clean TiN(100) surface, reaction APTES → Si(OEt)2(C3H8N)* + OEt* (APTES = (3-aminopropyl)triethoxysilane), 10 Pa gas pressure, 1.16 nm² cell by transition-state theory on r2SCAN+rVV10 (remark: this method missed its lab check on sticking probabilities; crowded by its periodic images; the product is barely a minimum) → log10 of the reverse rate constant in s⁻¹ (250 °C) 12.0
hexagonal gallium mononitride, substitutional copper impurity at the gallium site (Cu_{Ga}), charge +1, spin 3/2, about C3v symmetry, nucleus: Cu with 4 N at 1.96 Å, part of the defect and with the most spin by hybrid DFT (HSE06) (remark: transition-metal guests' couplings missed their lab check; the orbital term is left out, and may be large) → axial ⁶³Cu hyperfine coupling b (A∥ = a + 2b) 2.16 MHz
In-substituted AlN in the rocksalt structure (In cation-site fraction 25%), 0 GPa, Al₃₆In₁₂N₄₈ quasirandom supercell, single configuration by r2SCAN+rVV10 (remark: this method missed its lab check) → energy relative to the wurtzite phase 417.4 meV per formula unit
gas-phase dissociative ionization e⁻ + ZnH(OiPr) → ZnH⁺ + OiPr + 2 e⁻ by r2SCAN-D4//ωB97X-D3(BJ) (remark: not checked against measurements) → thermochemical threshold energy at 0 K 11.73 eV
intermediate in the aqueous cleavage of the Ge-Ge bond of GeH2(GeH3)-GeH3 (a cluster model of germanium) by water (helped by H3PO4), 3 further explicit waters, etchant at 1 mol/L, direct path with no adduct; at this point: with the bond broken and a new group on the center by ωB97M-V/SMD//B3LYP-D4 → intrinsic atomic orbital charge on the central Ge 0.66 e, intrinsic atomic orbital charge on the leaving Ge -0.28 e, Ge-O Wiberg bond order (new bond) 0.60
[SiO(H₂SiO₄)(OH)₂]2- + H₄SiO₄ = [SiO(H₂SiO₄)(H₃SiO₄)(OH)]2- + H₂O (aqueous), ligand, in any protonation state: silicate by r2SCAN-D4/SMD//B3LYP-D4 with no outer waters (remark: not checked against measurements, and ωB97M-V/SMD's mean absolute error on binding constants is 8.1 log units) → log10 of the equilibrium constant at 25 °C 8.1
hydroxylated monoclinic ZrO2(-111), with 4.5 bridging OH per nm², etch step HBr(g) → Br (on 1 Zr) + H (on 1 O) (HBr splitting its H-Br bond, starting over Zr and O), computational cell spanning 1.33 nm² in the surface plane by rev-vdW-DF2//r2SCAN+rVV10 (remark: not checked against measurements) → reaction energy (from the separated reactants to the product) -1.47 eV
one Cl atom on free-standing graphene with a six-atom hole (one ring) whose 6 rim atoms are replaced by N, where it lands by RPBE-D3(0) on r2SCAN+rVV10 geometries → net spin moment 1 μB